Task: estimate the r²SCAN+rVV10 result for a free-standing (-101) film of 8 cation layers cut from monoclinic (P21/c) HfO2 (at +1.5% biaxial strain, bare) (remark: the same calculation in HSE06 missed its lab check; the k-mesh can miss a band edge).
Answer: ionisation energy (from the bulk band edge, mean of both faces) 6.64 eV

Task: estimate the rev-vdW-DF2//r²SCAN+rVV10 result for the reaction [C5H4N]* + Ru(dmbd)(CO)3 → [C5H4N]Ru(dmbd)(CO)2* + CO (Ru(dmbd)(CO)3 = tricarbonyl(2,3-dimethylbutadiene)ruthenium) at a full inhibitor layer of pyridine (bound by pyridine → C5H4N* + ½ H2; 4.7 per nm²), less one molecule per cell, on bare Cu(111) slab (A = 1.48 nm² per cell) (remark: not checked against measurements; from a constrained structure, not a true saddle).
Answer: transition-state energy (relative to the separated reactants) 3.13 eV and activation barrier (from the adsorbed state) 3.90 eV

Q: What does r²SCAN give for an O atom (bonded to 3 Ga; 3.24 Å from the defect) at an O vacancy holding one H (charge -1; as H on metal; the missing O was bonded to 3 In and 1 Ga; nearest metals Ga at 1.7 Å, In at 1.8 Å, In at 2.5 Å, Ga at 3.6 Å and Ga at 3.7 Å) in non-crystalline In-Ga oxide of metal composition In:Ga = 1:1 (remark: not checked against measurements; a learned potential made the glass; metals trap two of the electrons, and in HSE06 such forms are almost never as stable as charge +1; without the cell's charged background, about 0.2 eV higher per unit of positive charge; with the core hole its sign may differ)?
A: The initial-state O 1s binding-energy shift (relative to its element's mean in the defect-free film) is -0.19 eV and the initial-state O 1s binding-energy shift (relative to the same atom without the defect) is -0.24 eV.

Task: estimate the rev-vdW-DF2 result for AlCl3 on H-covered Ru(0001) (θ_H = 1 ML, fcc hollows) (non-dissociative adsorption, θ = 0.99 nm⁻²) (remark: not checked against measurements).
Answer: adsorption energy (against half a free Al2Cl6 molecule) 0.03 eV

Task: estimate the LC-ωPBE-D3(BJ)/SMD//B3LYP-D4 result for the rupture of the Al–O linkage of Al(OH)$_2$(H$_2$O)–OSi(OH)$_3$ (a molecular model of aluminum silicate) on reaction with HBr in water (pathway with the new ligand coordinating to the metal first, 3 additional explicit waters, preformed etchant complex at 1 mol/L) (remark: this method missed its lab check; the metal has fewer neighbors than in many solids, so may react far more easily than its film; the metal may hold too few waters; ωB97M-V's barriers on metals are below measured ones; forms with a further bridge, which can be much lower, were left out).
Answer: Gibbs energy barrier at 25 °C (largest rise from the reactants or any minimum reached first) 58.8 kJ/mol and log10 of the Eyring rate per bond in s⁻¹ (25 °C, 1 mol/L of preassociated etchant) 2.5

Q: What does LDA give for wurtzite Al0.75Sc0.25N with Y on 12.5% of the cation sites (stress-free, one quasi-random Al30Sc12Y6N48 cell) (remark: the same calculation in r2SCAN+rVV10 missed its lab check)?
A: The optical permittivity perpendicular to c is 5.55 and the optical permittivity along c is 5.83.

Q: What does r²SCAN-D4//ωB97X-D3(BJ) give for the dissociative (e,2e) ionization of gas-phase Te(CF$_3$)$_2$ to CF$_3$⁺ and neutral Te(CF$_3$) (remark: not checked against measurements)?
A: The thermochemical threshold energy at 0 K is 11.16 eV.

Task: estimate the rev-vdW-DF2 result for the reaction MoCp(CO)* → Mo(Cp)* + CO* on Mo(111) (remark: this method puts whole depositions too far uphill).
Answer: reaction energy (each species adsorbed separately) -0.56 eV

Task: estimate the r²SCAN + T-matrix and Boltzmann transport result for Zn in an interstitial position in 3C-gallium monophosphide (charge state +2, free-carrier scattering neglected, defect concentration 1 × 10²⁰ cm⁻³) (remark: this method missed its lab check on dopants that give free carriers; the defect's scattering is probably a little low).
Answer: reduction of the lattice thermal conductivity at 300 K 63 % and added thermal resistivity at 300 K 16 m K/kW

Q: What does DD-PBE0 on HSE06 geometries give for the complex formed by O incorporated on the C sublattice and a Si vacancy in 4H-carborundum (P6$_3$mc, No. 186) (4H polytype, charge +1, spin 3/2, on the hexagonal site of C and the quasi-cubic site of Si, about Cs symmetry, nucleus: Si with 4 C at 1.85 to 1.89 Å, 1.85 Å from the atom with the most spin, mean of 4 alike) (remark: a state with opposed spins is lower; not HSE06's ground state)?
A: The net spin on the atom (in its Voronoi cell) is 0.014 electrons.

Q: What does r²SCAN-D4//rev-vdW-DF2 give for solid Ga(C17H30N3)(Me)2 (C17H30N3 has SMILES C1CCC(N=C([N-]C2CCCCC2)N2CCCC2)CC1) (molecular crystal, space group Pbcn, 4 formula units per primitive cell, hypothetical packing copied from the Al analogue) (remark: the same calculation in rev-vdW-DF2 missed its lab check on differences between like compounds)?
A: The static sublimation energy (no vibrations) is 126.3 kJ/mol, the sublimation enthalpy at 298 K (estimated as the static energy minus 2RT) is 121.3 kJ/mol and the D4 dispersion part of the static sublimation energy is 90.2 kJ/mol.

Task: estimate the RPBE on rescaled rev-vdW-DF2 geometries result for one ruthenium atom incorporated on the cobalt sublattice of CoSi$_2$ at 3.8 Å below the silicon-terminated (111) face (remark: the same calculation in rev-vdW-DF2 missed its lab check on pure metals; the thin clean slab is slightly more stable with its upper planes slid; a whole plane shifted sideways, so it may depend on the slab's size).
Answer: substitution energy (Ru taken from solid Ru, Co returned to ferromagnetic solid Co) 0.66 eV

Q: What does HSE06 give for an oxygen vacancy close to the interface between amorphous Al$_2$O$_3$ and ($\bar{2}$01) β-Ga$_2$O$_3$ (1.9 Å from interface 2 in a-Al$_2$O$_3$, coordinated by 3 Al) (remark: one site in one model; one charge is only metastable; a lower structure may be missing; this method missed its lab check; includes rebonding)?
A: The vertical level above valence band of β-Ga2O3 (charge +1 to +2) is 1.82 eV, the relaxation energy after the vertical transition (charge +1 to +2) is 3.43 eV and the mass-weighted displacement ΔQ between the charge states (+2/+1) is 8.5 amu^½ Å.

Q: What does HSE06 on r²SCAN geometries give for a Zn atom (bonded to 4 O; 2.63 Å from the defect) at interstitial H (charge +1; as a hydroxyl; nearest metals Zn at 2.5 Å, Zn at 2.6 Å, In at 2.7 Å, In at 3.0 Å and Zn at 3.3 Å) in amorphous InGaZnO_x (In/Ga/Zn molar ratio 5/1/6) (remark: such values missed their lab check; a learned potential made the glass)?
A: The quadrupole coupling C_Q of ⁶⁷Zn is -20.7 MHz.

Q: What does RPBE//r²SCAN+rVV10 give for the reaction NH3(g) → NH2* + H* (dissociative adsorption) at two bonded surface atoms (bare Ge and bare Ge) on otherwise H-covered Ge(110) (1.36 nm² cell) (remark: r2SCAN+rVV10 missed its lab check on barriers)?
A: The activation barrier (from the adsorbed state) is 1.59 eV, the transition-state energy (relative to the separated reactants) is 1.00 eV and the reverse barrier is 1.45 eV.

Q: What does ωB97M-V//ωB97X-D3(BJ) give for gaseous CoH(OH)(CO)3?
A: The ground-state spin multiplicity is 2.

Q: What does rev-vdW-DF2 give for CH$_3$CCHCCH$_3$* → CH$_3$CCHCCH$_2$* + H* on Al-terminated θ-CuAl$_2$(001) with 10.9 O/nm² preadsorbed (in-plane cell area 1.46 nm²) (remark: not checked against measurements; the surface itself rearranges; the layer rearranges into a higher form than its reference, and a lower one may exist; the layer has a lower arrangement that the search missed; may include a further rebuilding of the surface)?
A: The reaction energy (each species adsorbed separately) is -0.70 eV.

Q: What does RPBE on rescaled r²SCAN geometries give for a freestanding 1.12-nm-thick (10$\bar{1}$0)-oriented thin film of MoP (molybdenum monophosphide) (P$\bar{6}$m2, No. 187) (asymmetric slab of 8 atomic layers, ordered F adlayer (9.7 atoms/nm²) on the P-terminated top surface) (remark: not checked against measurements)?
A: The adsorption energy per F atom (against ½ F2, negative if bound, without zero-point energy) is -2.97 eV.

Q: What does r²SCAN give for N incorporated on the O sublattice in zincite (zinc monoxide) (charge -1, atom: Zn with 1 N at 1.91 Å and 3 O at 2.01 to 2.02 Å, 1.9 Å from the defect)?
A: The Bader charge of Zn (ground state) is 1.20 e and the change in the Bader charge of Zn (from the perfect crystal) is -0.07 e.

Task: estimate the r²SCAN+rVV10 result for the reaction Sr-O + H2O → Sr-OH + H-O of one molecule with one Sr-O bond in amorphous SrTiO3 (at one 2.63 Å bond picked for a low transition state, with the attacked Sr bonded to 7 O, and the leaving O to 1 Ti and 3 Sr at angles of 90°, 118° and 145° to the bond) (remark: not checked against measurements; a learned potential made the glass; other bonds change too; the search is unsure in glasses with a metal).
Answer: energy of the molecule beside the bond before it reacts (relative to the free gas and the empty glass) -1.12 eV

Q: What does HSE06 (relaxed in HSE06) give for H_i in a-Ga-Zn-O (Ga:Zn = 1:5) (150-atom model no. 1, E$_F$ = E$_{CBM}$, chemical potential from ½H$_2$) (remark: a learned potential made the glass; the activation energy is too high, to judge by measurements)?
A: The lowest formation energy plus long-range migration barrier (charge +1) is 0.56 eV.

Q: What does ωB97M-V/SMD//B3LYP-D4 give for the oxidation of the Ge–Ge bond in the Ge model cluster GeF$_3$-GeH$_3$ by aqueous H$_2$O$_2$ (3 additional explicit water molecules, 1 M etchant, stepwise oxidation) (remark: this method missed its lab check; B3LYP-D4 and ωB97M-V disagree, so the saddle may be misplaced; ωB97M-V's barriers for Ge and SiGe are far above those from measured etch rates)?
A: The Gibbs energy barrier at 25 °C (largest rise from the reactants or any minimum reached first) is 88.1 kJ/mol, the log10 of the Eyring rate per bond in s⁻¹ (25 °C, 1 mol/L of etchant) is -2.6 and the log10 of the second-order Eyring rate constant per bond in L mol⁻¹ s⁻¹ (25 °C, dilute limit) is -2.6.

Q: What does r²SCAN+rVV10//rev-vdW-DF2 give for HCOO-covered Rh(211) (in-plane cell area 1.07 nm²) (remark: the slab's lower magnetic state isn't used)?
A: The mean formation energy per adsorbate (0.9 per nm², against H2O(g), CH4(g) and H2(g)) is 0.77 eV, the mean formation energy per adsorbate (2.8 per nm², against H2O(g), CH4(g) and H2(g)) is 0.80 eV, the mean formation energy per adsorbate (3.7 per nm², against H2O(g), CH4(g) and H2(g)) is 0.89 eV, the mean formation energy per adsorbate (4.7 per nm², against H2O(g), CH4(g) and H2(g)) is 0.94 eV, the mean formation energy per adsorbate (5.6 per nm², against H2O(g), CH4(g) and H2(g)) is 0.97 eV and the mean formation energy per adsorbate (6.6 per nm², against H2O(g), CH4(g) and H2(g)) is 1.12 eV.

Q: What does transition-state theory on r²SCAN+rVV10 give for the reaction [C2H3O2]* + Hf(NMe2)4 → NMe2* + [C2H3O2]Hf(NMe2)3* (Hf(NMe2)4 = tetrakis(dimethylamido)hafnium) at a full inhibitor layer of acetic acid (bound by AcOH + OH* → C2H3O2* + H2O; 4.1 per nm²), less one molecule per cell, on native oxide of molybdenum, modeled as amorphous MoO$_3$ with 4.1 OH per nm² (1.46 nm² slab cell, gas phase at 10 Pa) (remark: not checked against measurements; a structure isn't fully relaxed; from a constrained structure, not a true saddle; its electronic state is in doubt; one patch of a glass that a learned potential made; the product can fall back, so it assumes a further step that takes 1 s; the reference layer relaxed to a lower form; with estimated vibrations)?
A: The log10 of the net rate per site in s⁻¹, ignoring competing reactions (150 °C) is 0.3, the log10 of the net rate per site in s⁻¹, ignoring competing reactions (250 °C) is 0.0 and the log10 of the net rate per site in s⁻¹, ignoring competing reactions (350 °C) is -2.3.

Task: estimate the GGA-PBEsol result for Cu_6 adsorbed on O-for-N substituted TiN(111) (the next N layer fully replaced by O) (most favorable adsorption geometry found, cluster unreacted with the surface) (remark: the same calculation in r2SCAN+rVV10 missed its lab check; an idealized termination).
Answer: binding energy per atom against isolated adatoms (positive if bound) 0.73 eV, energy to detach one atom as an isolated adatom 1.42 eV, energy per atom relative to the bulk metal 1.34 eV, binding energy per atom against free atoms (positive if bound) 2.73 eV, energy to split into adsorbed clusters of 4 and 2 atoms 2.25 eV and energy to split into adsorbed clusters of 3 and 3 atoms 1.70 eV

Task: estimate the r²SCAN-D4//PBE0-D3(BJ) result for the gas-phase reaction BCl2(O2CH) → BCl2 + O2CH (remark: not checked against measurements).
Answer: bond dissociation enthalpy at 298 K 484.9 kJ/mol

Task: estimate the ωB97X-D3(BJ) result for gaseous YCl2(SMe) (name: dichloro(methanethiolato)yttrium).
Answer: Hirshfeld charge on the Y atom 0.82 e, least positive Hirshfeld charge on one Cl atom -0.31 e, most positive Hirshfeld charge on one Cl atom -0.30 e and Hirshfeld charge on the methanethiolato ligand -0.21 e

Task: estimate the GGA-PBEsol result for polar orthorhombic (Pca21) HfO2 with uncompensated vacancies on 1.56% of the O sites ((111) film at +2% biaxial strain, Hf32O63 cell, uniform polarization reversal with oxygen crossing the cation planes, through Pbcm) (remark: not checked against measurements).
Answer: switching barrier 178.5 meV per formula unit, energy of the reversed state relative to the start, with the dopants left in place 0.2 meV per formula unit and spontaneous polarization (half the charge switched along c) 70.3 μC/cm²

Task: estimate the harmonic transition-state theory on optB88-vdW//rev-vdW-DF2 result for the reaction CHNH* → CH* + NH* on Si-terminated PtSi(011) (axes b < a < c) (remark: the same calculation in rev-vdW-DF2 missed its lab check on barriers).
Answer: log10 of the forward rate constant in s⁻¹ (200 °C) -7.5, log10 of the forward rate constant in s⁻¹ (300 °C) -3.9 and log10 of the forward rate constant in s⁻¹ (400 °C) -1.4

Q: What does scalar-relativistic Hartree-Fock give for the F–F pair (neutral atoms, isolated) (lowest electronic state found, unrestricted calculation) (remark: unlike r2SCAN's)?
A: The net number of unpaired spins (0.5 Å apart) is 4 and the net number of unpaired spins (0.6 Å apart) is 2.

Q: What does r²SCAN give for Mo diffusion via vacancies in Zr (zirconium) (P6$_3$/mmc, No. 194) (substitutional on the Zr site, paired with V_Zr) (remark: not checked against measurements; a lower path may be missing)?
A: The migration barrier (within the (001) plane) is 0.67 eV, the upper bound on the migration barrier (in all three dimensions) is 0.79 eV and the top of the highest hop in which the guest moves (above the lowest guest-vacancy pair) is 0.67 eV.

Task: estimate the PBEsol on r²SCAN+rVV10 geometries result for B in place of Al at the 180° domain wall on (21-30) in wurtzite AlN (an IDB* with a kink every 2½ cells, whose step moves those kinks, charge 0, one defect per 82 Å² of wall) (remark: not checked against measurements).
Answer: barrier for the wall to step through the defect (easier direction) 0.728 eV, barrier for the wall to step through the defect (harder direction) 0.732 eV, highest overall climb for the wall to pass the defect (easier direction) 1.139 eV, highest overall climb for the wall to pass the defect (harder direction) 1.139 eV and barrier for the same area of wall without the defect 0.940 eV